First-principles data

| compound | space group | case | functional | remark | E_f [eV] |
|---|---|---|---|---|---|
| CaLa2Si2 | P4/mbm | neutral B at an interstitial site (B_i), vs. pure elements, 30 atoms/cell | hybrid DFT (HSE06) | doubtful: it includes the strain energy of another functional's geometry | 1.42 |
| Ti3Cu4Si2 | P-62m | neutral Ti-on-Cu antisite defect (Ti_Cu) (12-fold site), vs. pure elements, 27 atoms/cell | hybrid DFT (HSE06) | doubtful: it includes the strain energy of another functional's geometry | 0.65 |
| HfSn3S5Se3 | Pm | neutral S vacancy (site 2 of 5), 36-atom cell, from the pure elements | r²SCAN+D3(BJ)-ATM | doubtful: it includes the strain energy of another functional's geometry | 3.04 |
| LaPdGaN | P4/nmm | neutral vacant Pd site (Vac_Pd), vs. pure elements, 32 atoms/cell | r²SCAN+SOC | - | 2.07 |
| YMnCo4 | F-43m | neutral vacant Co site (Vac_Co), vs. pure elements, 24 atoms/cell | hybrid DFT (HSE06) | doubtful: it includes the strain energy of another functional's geometry | 0.92 |
| Ca6Pd5Ag | Cmmm | neutral vacant Pd site (Vac_Pd) (site 3 of 3), vs. pure elements, 36 atoms/cell | DFT (r2SCAN) | - | 1.24 |
| ordered InP0.5Sb0.5 | P3m1 | neutral Sb self-interstitial (Sb_i), vs. pure elements, 36 atoms/cell | PET-OMat-S+D3(BJ) (machine-learned potential) | - | 1.51 |
| NaY2AgSe4 | P2/m | neutral Se vacancy (next to 1 Ag, 2 Na and 3 Y), 32-atom cell, from the pure elements | hybrid DFT (HSE06) | doubtful: it includes the strain energy of another functional's geometry | 3.47 |